{"formula": "TiTa2Nb2N5", "sg": "C2/m", "case": "+1% isotropic strain within the (010) plane", "xc": "DFT-PBEsol", "unit-cell parameter a [Å]": 9.862, "lattice constant b [Å]": 4.299, "cell parameter along the c axis [Å]": 6.942, "ρ [g/cc]": 10.56, "average nearest-neighbor distance [Å]": 2.134, "shortest Ti–X distance (X in the first shell) [Å]": 2.128}